Computed values

uncovered (110) face of molybdenum, Al atom (bonded to C and 2 Cl, and to 2 Mo of the surface) of intact adsorbed AlMeCl2, coverage 0.89 per nm²
functional: PBEsol ΔSCF on r2SCAN+rVV10 geometries
remark: its lab check passed, but had no case like this; its calibration, in a metal, may not carry over; at best metastable, as a reacted form is lower
E_B(Al 2p3/2) (E_F = 0, calibrated to one experimental line): 73.17 eV

TiAl3 (I4/mmm), S migration by the interstitial mechanism, in the slowest direction, along [001]
functional: r2SCAN + harmonic transition-state theory
remark: not checked against measurements; one saddle of the network is mostly a move of host atoms, with an assumed prefactor; most of the impurity would be trapped at vacancies, so a measured diffusivity would be lower
base-10 logarithm of the diffusivity D (m²/s) at 100 °C: -18.9
base-10 logarithm of the diffusivity D (m²/s) at 400 °C: -12.6
base-10 logarithm of the diffusivity D (m²/s) at 800 °C: -9.6
Arrhenius activation energy E_a of diffusion at 400 °C: 1.06 eV
log₁₀ of the diffusivity prefactor in m²/s at 400 °C: -4.6

PtAl2 (Fm-3m), antisite disorder, long-range order parameter 0.74, where 1 is ordered and 0 random
functional: PBEsol
typical spacing from one platinum atom to the closest other platinum atom: 2.76 Å
typical separation of Pt from its nearest Al neighbour: 2.50 Å
typical spacing from one aluminum atom to the closest other aluminum atom: 2.72 Å

Si(001)-2×1 surface with an Ge top layer, clean apart from the reacting site, band of the symmetric Ge-Si stretch of SiH2 bonded to two Ge (one mode per cell) at the reacting site before the step SiH2* → SiH* + H* (bridging neighbouring atoms of two dimers in one row (Ge and Ge)), 2.4 nm² cell
functional: r2SCAN+rVV10
remark: less sure, as it couples to atoms that were held
harmonic vibrational wavenumber ν̃: 316 cm-1
harmonic band position after H → D exchange: 307 cm-1

TiSi₂ (Cmcm), interstitial molybdenum atom
functional: PBEsol on r2SCAN geometries
remark: not checked against measurements
Mo defect formation energy (reference: elemental bulk Mo): 3.94 eV

O-vacancy defect in an a-In-La-O film composition of In:La = 5:1 (atomic), mean over 6 sites with 3 In + 1 La around the O site
functional: HSE06
remark: a learned potential made the glass; probably too shallow; leaves out levels buried in the valence band; some of its traps are shallow in r2SCAN, and may ionise in a larger cell
E_d − E_C (filled KS defect level), q = 0: -1.01 eV

HfZrO4 (Pc), Al on Zr's site next to W on Hf's site, polar orthorhombic phase, Hf and Zr in alternate (001) planes, charge -2, spin 3/2, about C1 symmetry, nucleus: O with 1 Hf at 2.10 Å, 1 W at 2.10 Å and 1 Zr at 2.11 Å, 2.1 Å from the atom with the most spin
functional: DD-PBE0 on HSE06 geometries
isotropic part of the ¹⁷O hyperfine tensor: 1.77 MHz
electron–nuclear dipolar coupling constant T for ¹⁷O (A∥ = A_iso + 2T): 1.37 MHz
spin density integrated over the atom's Voronoi cell: 0.089 electrons

La–Y co-doped polar o-phase Hf₀.₅Zr₀.₅O₂ (Pca2_1) with La on 6.25% and Y on 6.25% of cation sites, compensated by vacancies on 3.12% of O sites, stress-free, one quasi-random Hf14Zr14La2Y2O62 cell, single domain, axis 1 the long one and 3 along the polarization as counted from fluorite
functional: r2SCAN
remark: not checked against measurements
d33 piezoelectric coefficient: -1.1 pm/V
d31 piezoelectric coefficient: -1.0 pm/V
d32 piezoelectric coefficient: -2.0 pm/V
d15 piezoelectric coefficient: 1.4 pm/V
d24 piezoelectric coefficient: 9.2 pm/V
effective d33,f of a film clamped by its substrate, along c: -2.12 pm/V

amorphous Ga-Zn oxide (Ga:Zn = 2:1), O atom (bonded to 3 Zn; 3.62 Å from the defect) at interstitial H (charge +1; as a hydroxyl; nearest metals Zn at 2.4 Å, Ga at 2.4 Å, Ga at 2.5 Å, Zn at 2.6 Å and Ga at 2.7 Å)
functional: r2SCAN
remark: not checked against measurements; a learned potential made the glass; without the cell's charged background, about 0.2 eV higher per unit of positive charge; with the core hole its sign may differ
O 1s XPS binding energy shift (initial-state approximation) referenced to the mean of all O sites in the defect-free film: -0.79 eV
initial-state O 1s core-level binding energy shift relative to the same atom in the defect-free structure: 0.30 eV

unsupported (101) nanosheet comprising 5 cationic layers of t-HfO₂ (P42/nmc), indexed on a 3.6 × 3.6 × 5.2 Å cell, with 1 NH3 taken up on each face per 45 Å² cell
functional: r2SCAN+rVV10
remark: not checked against measurements; the bare film is only metastable; it may have no barrier to the lower form; only metastable
[E(slab + n NH₃) − E(bare slab) − n E(NH₃)]/n: -1.430 eV

reaction Ni(CH2CHCH2)Cp(g) + 2 SiH4(g) → NiSi2(s) + CpH(g) + 3/2 C2H2(g) + 9/2 H2(g)
functional: optB88-vdW//rev-vdW-DF2
remark: this method missed its lab check, putting depositions too far uphill
reaction energy from total electronic energies: 1.70 eV
ΔG_rxn (200 °C, each gas at 1 bar): -1.01 eV
ΔG_rxn (300 °C, each gas at 1 bar): -1.50 eV
ΔG_rxn (400 °C, each gas at 1 bar): -2.00 eV

copper (100) surface, bare before adsorption, with 23.7 × 10¹⁴ F atoms/cm² adsorbed, reaction F(g) → F(surface), 1.01 nm² cell
functional: RPBE//r2SCAN+rVV10
remark: r2SCAN+rVV10 missed its lab check; a rebuilt layer, which a real surface needn't reach
cumulative average reaction energy up to this coverage, starting from zero: -3.20 eV